First-principles data

Al2 Ga3 In3 Mg8 N16 Sr4 in Pm by r²SCAN → magnetic moment 0.00 μ_B/atom
rock-salt MgTe by r²SCANh → ε_s 23.5; vs experiment: MgTe (β, wurtzite, P63mc): static permittivity = 6.1
Nb1 P2 S8 in P-4n2 by r²SCAN's bands fitted to HSE06's (with spin-orbit coupling) → electronic band gap used (HSE06 hybrid functional, spin-orbit effects included) 2.52 eV
Al1 B4 Co4 in Immm by r²SCAN → largest site-resolved magnetic moment 0.46 Bohr magnetons, magnetisation μ_0M 0.00 T, abs(P(E_F)) 0.00 %, energy change from FM to the most stable non-FM ordering -5 meV per magnetic atom
Bi9 K23 O24 in Cm by r²SCAN+rVV10 → D_calc 4.42 g/cm3, formation energy with respect to competing phases 18 meV per atom, cohesive energy (E_coh) 3.53 eV/atom
Ba5Ga6O14 in Cmc21 by Boltzmann equation in r²SCAN → off-diagonal share of the lattice thermal conductivity at 300 K from r2SCAN Boltzmann transport 23.04 %, r2SCAN Boltzmann-equation mean phonon linewidth relative to frequency at 300 K 2.53 %
Bi2ZrTiO7 in P41, (100) surface by r²SCAN → valence band maximum below the vacuum level 6.16 eV
Pd3 Se4(111) surface in Fd-3m by r²SCAN+rVV10 → surface energy γ 0.66 J/m^2
La4 O4 Se1 Te1 in Cmmm by Meep, on r²SCAN+rVV10 with the gap of HSE06 → extinction ratio of the wire grid at 193 nm 41.1 dB, wire-grid transmittance T at λ = 193 nm 26 %
In1 O3 Sb1 in Pnma by r²SCANh → calculated E_gap 2.93 eV
K2 Mo2 O12 Tl1 W2 in P-4m2 by r²SCAN → 555 nm reflectivity contrast between light polarizations 5 points
Co1 Te3(103) surface in Pnnm, without spin polarization by r²SCAN+rVV10 → E_vac − E_F 4.90 eV
Ge4 In1 O12 Zn3 in R3 by r²SCAN → 633 nm reflectivity contrast between light polarizations 0 points, average interband ε_2 from 800 to 2500 nm 2.9, spectrally averaged (700–1350 nm) volume-normalised absorption of a small nanosphere in water 20.0 μm² per μm³, spectrally averaged (400–700 nm) volume-normalised absorption of a small nanosphere in water 2.7 μm² per μm³
S2 Sb1 Sc4 in Cmcm by r²SCAN → atomic volume 20.4 Å^3/atom
MgGaCrO4 in P4122 by r²SCAN+U → enthalpy of formation -2.56 eV/atom
Be7 N6 Si1 in C222, temperature: 300 by Boltzmann equation in PET-MAD, on a structure that the potential relaxed and DFT didn't → κ_C/(κ_P + κ_C) at 300 K (phonon BTE, ML potential) 1.01 %, four-phonon scattering fraction for heat-carrying phonons at 300 K (BTE, MLIP) 2.4 %, thermal-conductivity-weighted median phonon mean free path at 300 K from the BTE with a machine-learning interatomic potential 62.5 nm, a-axis lattice thermal conductivity at 300 K (BTE, machine-learned potential) 46.89 W/mK, phononic thermal conductivity κ_ph parallel to the crystallographic b axis at 300 K from the BTE with a machine learning potential (MLP) 62.54 W/mK, κ_L along c at 300 K (MLIP-BTE) 54.29 W/mK
Ac4 La2 O18 Sc1 Y5 in P21/c by r²SCAN, of the electrons alone, at long wavelengths → optical index n 2.057, optical birefringence 0.040
Br1 H2 Hg1 N1 in Pmma by the Bethe-Salpeter equation (on r²SCAN's bands) → lowest singlet exciton binding energy from the Bethe–Salpeter equation 0.420 eV, energy of the first bright exciton relative to the lowest singlet exciton 228 meV, energy difference ΔE between the first non-dark singlet state and the lowest singlet state 228 meV, first bright exciton's total oscillator strength 0.18 per nm³, oscillator strength of the first bright exciton along its strongest polarization direction 0.5 per nm³, energy of the lowest singlet exciton relative to the lowest triplet 81.1 meV
Rh6Sn5Bi in P31m, (0001) surface, another cut by r²SCAN → surface energy γ 1.24 J/m^2
B4 O7 Sr1 in Pmn21 by r²SCAN → K_0 160 GPa
KNaTlBi in F-43m by HSE (remark: without spin-orbit coupling) → calculated E_gap 0.69 eV
B2 N2 Sc1 Ti2 in R-3m, spin-orbit: if heavy by r²SCAN → r2SCAN resistivity of a square wire of width 8 nm at 300 K, including any spin-orbit correction 26.6 micro-ohm cm
Be1 Hg1 Se4 Zn2 in I-42m by r²SCAN+rVV10 → enthalpy of formation -0.69 eV/atom
Al6MoO12 in R-3, (10-14) surface by r²SCAN → surface energy γ 1.78 J/m^2